Ca2PbBr6, neutral Br vacancy (next to 1 Ca and 2 Pb) in a sheet, 27-atom cell by HSEsol (remark: doubtful) => electron affinity (EA) 4.26 eV